First-principles data

r²SCAN + spin-orbit coupling run on AlFe2La in R3m finished: anisotropy constant K = 1.94 MJ/m³, E_MCA = 0.50 meV per magnetic atom, anisotropy field = 8.4 T, dimensionless magnetic hardness (κ) = 2.69, BH_max limit = 67 kJ/m³, spin-only saturation magnetization μ₀M_s = 0.58 T